According to hybrid DFT (HSE06), a Li_Nb center in L21 NbRu2Al (12.5% Li doping) has a density of states within about 0.4 eV of the Fermi level of 0.303 states/eV per atom.
According to DFT-PBEsol, As substituting for Ge (site 6 of 8) in SnGe2 (Cm) (1 in 24) has a density of states within about 0.4 eV of the Fermi level of 0.194 states/eV per atom.
According to DFT-PBEsol, TiCoSi (P-62m) has a density of states within about 0.4 eV of the Fermi level of 0.707 states/eV per atom.
According to DFT (r2SCAN), a Zn_Ag center in Sc3AgIn2 (P-3m1) (1 of 6 replaced) has a density of states within about 0.4 eV of the Fermi level of 0.730 states/eV per atom.
According to hybrid DFT (HSE06), an In_Sn center in MnZnSnO4 (Imma) (1 of 4 replaced) has a density of states within about 0.4 eV of the Fermi level of 0.003 states/eV per atom, a net spin moment of the cell of 1 μB and a largest spin moment on one atom of 4.402 μB.
According to r²SCAN+D3(BJ)-ATM, Ti4In3 (P6_3/m) has a density of states within about 0.4 eV of the Fermi level of 0.938 states/eV per atom.
At the DFT (r2SCAN) level, YIr3AlB (P63/mmc) shows a density of states within about 0.4 eV of the Fermi level of 0.438 states/eV per atom, a shear modulus (Hill average) of 101.0 GPa, a Young's modulus (Hill average) of 261.9 GPa, a Poisson's ratio (Hill average) of 0.297, a longitudinal speed of sound in a polycrystal of 5.236 km/s and a transverse speed of sound in a polycrystal of 2.813 km/s.
At the DFT-PBEsol level, a neutral Vac_O center (site 4 of 8) in TiV3O8 (Pm) (24 atoms per supercell) shows a density of states within about 0.4 eV of the Fermi level of 0.392 states/eV per atom, a spin polarisation near the Fermi level of 56.20 %, a net spin moment of the cell of 7.991 μB and a largest spin moment on one atom of 1.136 μB.
At the OFR2 level, Ga substituting for Al (6-fold site) in Ca3Mg2Al7 (C2/m) (1 in 21) shows a density of states within about 0.4 eV of the Fermi level of 0.413 states/eV per atom.
According to hybrid DFT (HSE06), an In_Al center (site 1 of 2) in PuAl3 (R-3m) (11.1% In doping) (remark: not the ground state) has a density of states within about 0.4 eV of the Fermi level of 0.321 states/eV per atom, a spin polarisation near the Fermi level of -3.29 %, a net spin moment of the cell of 15.38 μB and a largest spin moment on one atom of 4.779 μB.
According to DFT (r2SCAN), a neutral Zr vacancy (site 1 of 2) in Zr2WMoC4 (P2/m) (32-atom cell) has a density of states within about 0.4 eV of the Fermi level of 0.302 states/eV per atom.
According to r²SCAN+SOC, a neutral Sn_Rh center in RhPtPdSn (Pmmm) (32 atoms per supercell) has a density of states within about 0.4 eV of the Fermi level of 0.528 states/eV per atom.
According to hybrid DFT (HSE06), a Cu_Nb center in Cr3Si-type Nb3Al (1 of 24 replaced) has a density of states within about 0.4 eV of the Fermi level of 0.795 states/eV per atom.
At the AM05 level, Hf3Ru2Ir (P4/mmm) shows a density of states within about 0.4 eV of the Fermi level of 0.572 states/eV per atom.
At the DFT-PBEsol level, a neutral Sc_Al center in ScMnAl (Imma) (36 atoms per supercell) (remark: doubtful) shows a density of states within about 0.4 eV of the Fermi level of 1.053 states/eV per atom, a spin polarisation near the Fermi level of 1.21 %, a net spin moment of the cell of 0.124 μB and a largest spin moment on one atom of 1.381 μB.
At the DFT-PBEsol level, a Zr_Ti center (next to 4 Ga and 8 Ti) in Ti2Ga (Cmcm) (1 of 24 replaced) shows a density of states within about 0.4 eV of the Fermi level of 1.052 states/eV per atom.
At the hybrid DFT (HSE06) level, a neutral Sc_Mg center in MgSc2Zn (P4/mmm) (32 atoms per supercell) shows a density of states within about 0.4 eV of the Fermi level of 0.703 states/eV per atom.
At the HSEsol level, a neutral V_Mg center (next to 4 Ga and 8 Mg) in Mg2Ga (R32) (24 atoms per supercell) shows a density of states within about 0.4 eV of the Fermi level of 0.329 states/eV per atom.
At the DFT (LDA) level, a C_Se center in Zr3Se2 (I4/mmm) (10% C doping) shows a density of states within about 0.4 eV of the Fermi level of 0.638 states/eV per atom.
At the HSEsol level, Ir7NiSn4 (C2/m) shows a density of states within about 0.4 eV of the Fermi level of 0.421 states/eV per atom.
At the DFT-PBEsol level, a neutral V_Ca center (site 2 of 3) in Ca5AuZn4 (P4/mmm) (40 atoms per supercell) shows a density of states within about 0.4 eV of the Fermi level of 0.697 states/eV per atom.
At the DFT-PBEsol level, a neutral V_Co center (site 2 of 3) in Co5CuAl6 (Cmmm) (36 atoms per supercell) shows a density of states within about 0.4 eV of the Fermi level of 0.526 states/eV per atom, a net spin moment of the cell of 0.000 μB, a largest spin moment on one atom of 0.000 μB and a spin polarisation near the Fermi level of 2.70 %.
According to DFT (LDA), IrCo4Cu3Al8 (Pmm2) has a density of states within about 0.4 eV of the Fermi level of 0.411 states/eV per atom and a largest spin moment on one atom of 0.004 μB.
At the DFT (r2SCAN) level, a neutral V_Zr center (site 2 of 3) in Hf3Zr3Ti2N8 (Cm) (48 atoms per supercell) shows a density of states within about 0.4 eV of the Fermi level of 0.316 states/eV per atom.
At the HSE12s level, an Ir_Zn center in Ti2ZnN MAX phase (1 of 8 replaced) shows a density of states within about 0.4 eV of the Fermi level of 0.381 states/eV per atom.
At the DFT-PBEsol level, a Pb_Ti center in K2TiFeO6 (P4mm) (1 of 4 replaced) shows a density of states within about 0.4 eV of the Fermi level of 0.325 states/eV per atom, a spin polarisation near the Fermi level of 19.57 %, a net spin moment of the cell of 10.05 μB and a largest spin moment on one atom of 1.937 μB.
At the HISS level, a Ta_Hf center in HfRh3Ge2 (P6_3/mmc) (1 of 6 replaced) shows a density of states within about 0.4 eV of the Fermi level of 0.190 states/eV per atom.
According to OFR2, NbFeCo4 (F-43m) has a density of states within about 0.4 eV of the Fermi level of 1.209 states/eV per atom, a spin polarisation near the Fermi level of -57.70 % and a largest spin moment on one atom of 2.688 μB.
According to optPBE-vdW, a Co_Pt center (site 2 of 4) in TiPt4Ni3Si8 (Pm) (1 of 8 replaced) has a density of states within about 0.4 eV of the Fermi level of 0.420 states/eV per atom.
According to DFT-PBEsol, a neutral H_i center in MgPd2Ga (P4/mmm) (32 atoms per supercell) has a density of states within about 0.4 eV of the Fermi level of 0.347 states/eV per atom.
At the DFT-PBEsol level, CaIrNiP2 (I-4m2) shows a density of states within about 0.4 eV of the Fermi level of 0.602 states/eV per atom.
At the DFT (LDA) level, NaFeH3 (P6_3/mmc) shows a density of states within about 0.4 eV of the Fermi level of 0.417 states/eV per atom, a spin polarisation near the Fermi level of -56.73 % and a largest spin moment on one atom of 1.725 μB.